Relaxed structures from a DFT study of interstitial Si in MgZn7Se8 (F-43m)

They can include metastable forms and reference structures, such as a clean host or a free molecule. Learned potentials proposed many of the starting structures, and made any amorphous part.

A periodic cell (Mg4Se32SiZn28, charge +1, atomic moments summing to 0.6 μB), relaxed in r2SCAN with forces of up to 0.12 eV/Å left:
65
Lattice="0 11.4043 0 -11.4043 0 0 0 0 11.4043" pbc="T T T"
Mg -5.754 5.678 0.003
Zn -11.328 5.66 0.061
Se -10.162 7.559 1.257
Se -9.96 1.367 1.438
Se -4.255 1.427 1.393
Se -7.081 3.978 1.442
Se -1.444 4.26 1.425
Se -4.269 7.129 1.439
Se -7.094 10.003 1.399
Se -1.556 10.006 1.412
Si -9.358 4.511 2.009
Zn -2.899 0.015 2.842
Zn -0.116 2.707 2.821
Zn -2.872 5.697 2.828
Zn -8.593 6.617 2.803
Zn -5.624 8.618 2.808
Zn -8.541 11.368 2.845
Zn -0.148 8.739 2.899
Zn -5.604 2.72 2.952
Se -1.453 7.152 4.204
Se -7.131 1.375 4.263
Se -1.477 1.374 4.306
Se -9.939 4.023 4.301
Se -4.26 4.266 4.276
Se -4.206 9.935 4.252
Se -9.987 10.005 4.295
Se -7.02 7.292 4.373
Mg -11.393 5.69 5.639
Zn -2.847 2.849 5.729
Zn -5.669 5.646 5.727
Zn -2.831 8.519 5.704
Mg -5.659 11.356 5.729
Zn -0.019 11.394 5.734
Zn -8.449 2.729 5.781
Zn -8.586 8.624 5.769
Se -9.997 1.425 7.13
Se -7.115 4.265 7.13
Se -1.442 4.263 7.129
Se -9.952 7.132 7.123
Se -4.265 7.109 7.121
Se -1.429 9.95 7.13
Se -4.224 1.445 7.159
Se -7.134 9.94 7.182
Zn -8.542 0.014 8.498
Zn -5.662 2.849 8.535
Zn -0.019 2.867 8.533
Zn -8.558 5.704 8.527
Zn -0.019 8.503 8.534
Zn -2.831 5.701 8.562
Zn -5.682 8.52 8.557
Zn -2.838 11.385 8.552
Se -9.972 9.992 9.831
Se -7.078 1.374 9.906
Se -1.464 1.474 9.922
Se -9.954 4.258 9.947
Se -4.261 4.263 9.942
Se -7.181 7.153 9.941
Se -1.397 7.083 9.994
Se -4.257 9.95 9.96
Zn -8.579 2.682 11.27
Zn -8.507 8.719 11.261
Mg -0.035 11.37 11.347
Zn -2.859 2.867 11.368
Zn -2.857 8.507 11.377
Zn -5.658 11.397 11.375

A periodic cell (Mg4Se32SiZn28, charge +1, atomic moments summing to 0.6 μB), relaxed in r2SCAN with forces of up to 0.12 eV/Å left:
65
Lattice="0 11.4043 0 -11.4043 0 0 0 0 11.4043" pbc="T T T"
Zn -2.796 2.844 0.016
Zn -8.543 8.601 0.016
Se -9.965 1.428 1.375
Se -4.204 1.38 1.37
Se -7.138 4.261 1.368
Se -1.43 4.294 1.425
Se -10.008 7.184 1.368
Se -1.453 9.929 1.443
Se -7.096 9.96 1.428
Se -4.223 7.166 1.472
Zn -0.08 2.744 2.729
Zn -5.569 2.875 2.687
Zn -8.524 5.822 2.702
Zn -8.649 11.31 2.727
Zn -0.028 8.545 2.85
Zn -2.835 11.36 2.849
Zn -2.835 5.718 2.867
Zn -5.668 8.555 2.869
Se -7.135 1.382 3.989
Se -10.01 4.25 3.998
Se -1.428 1.412 4.263
Se -4.244 4.25 4.259
Se -7.132 7.146 4.258
Se -1.435 7.146 4.261
Se -9.978 9.964 4.263
Se -4.244 9.961 4.262
Si -7.724 3.663 4.514
Zn -0.026 11.366 5.645
Mg -5.7 0.052 5.678
Zn -2.82 2.851 5.709
Zn -5.759 5.626 5.661
Mg -11.341 5.692 5.679
Zn -2.861 8.532 5.703
Zn -8.531 8.572 5.7
Zn -8.504 2.892 6.623
Se -1.414 4.253 7.129
Se -4.29 7.101 7.087
Se -9.906 7.151 7.149
Se -7.138 9.974 7.125
Se -1.419 9.968 7.108
Se -4.24 1.479 7.153
Se -10.077 1.313 7.288
Se -6.939 4.456 7.554
Zn -2.83 5.717 8.509
Zn -0.001 8.528 8.521
Zn -5.676 8.558 8.51
Zn -2.857 11.381 8.522
Zn -0.064 2.883 8.627
Zn -8.51 11.321 8.621
Zn -5.554 2.8 8.73
Zn -8.593 5.842 8.734
Se -1.485 1.433 9.935
Se -1.427 7.134 9.949
Se -9.958 9.907 9.936
Se -4.258 9.962 9.95
Se -7.102 1.393 10.002
Se -9.993 4.288 10.004
Se -4.132 4.272 9.998
Se -7.119 7.262 10.002
Zn -8.546 2.837 11.373
Mg -5.649 5.743 11.368
Zn -0.033 5.718 11.398
Zn -2.848 8.537 11.389
Zn -5.674 11.358 11.4
Mg -0.028 11.365 11.352
